DFT results

PBEsol ΔSCF on r²SCAN+rVV10 geometries gives a C atom (in C4H10AlO4; bonded to 3 H and C; one of 2 alike) of the adsorbed product of the step O-AlMe(OiPr)* + O3 → O-AlMe(OCMe2-OOOH)* (earlier: AlMe2(OiPr) monomer binds at O-H and loses Me as CH4) on α-cristobalite SiO2(101) with 4.9 single silanols per nm² (coverage 0.61 per nm²) (remark: not checked against measurements; the product may have lower forms) a C 1s BE shift from gas-phase Al(CH3)2(OiPr) (reference atom: C bonded to 3 H and C) of 0.00 eV.
PBEsol ΔSCF on r²SCAN+rVV10 geometries gives a C atom (bonded to O and 3 C) of intact adsorbed tBuOH on OH-terminated amorphous Al2O3 (7.2 OH nm⁻²) (adsorbed at a surface density of 0.90 × 10¹⁴ per cm²) (remark: not checked against measurements; one small patch, and a learned potential made the glass; the surface is metastable, as it has a lower form) a core-level C 1s binding-energy shift (relative to C bonded to O and 3 C in gaseous tBuOH) of 0.52 eV.
PBEsol ΔSCF on r²SCAN+rVV10 geometries predicts that a C atom (bonded to 3 H and Si; C-Si 1.90 Å) of intact adsorbed SiMe4 on Ru(0001) with a quarter monolayer of atomic oxygen adsorbed at hcp hollows in a (2×2) arrangement (adsorbed at a surface density of 0.99 × 10¹⁴ per cm²) (remark: not checked against measurements) has a core-level C 1s binding-energy shift (relative to C bonded to 3 H and Si in gaseous SiMe4, after adding the adsorbate-free surface's work function) of -1.03 eV.